Simulation summary

crystal; system; method; remark; segregation energy to a threefold site of the outermost atomic layer from the fifth (negative values favor segregation) [eV]; segregation energy from the fifth to the third atomic layer (negative if favorable) [eV]
GaN(0001̄) surface with hydrogen adatoms; neutral S atom on N's site, fractional H surface coverage 0.75, slab supercell with 1.05 nm² surface area per side; r2SCAN+rVV10; "this method missed its lab check; its electronic state is in doubt; the polar slab has an unscreened field"; -1.69; -0.17